First-principles data

Task: estimate the GW (G0W0 from r2SCAN) result for Ba2ZnAs2 [Ibam] (start: r²SCAN).
Answer: computed band gap 1.37 eV

Task: estimate the HSE06 result for ordered Hg$_{0.25}$Zn$_{0.75}$Se [Pmn2$_{1}$].
Answer: computed band gap 1.60 eV

Experiment gives ZnAs2 (P21/c) a band gap of 0.9 eV (298 K).
Q: What does G0W0 with spin-orbit coupling give for monoclinic zinc diarsenide?
A: The computed band gap is 0.99 eV.

Task: estimate the r²SCAN result for Fe$_{3}$B$_{2}$ (iron boride) [P4/mbm].
Answer: computed band gap 0.00 eV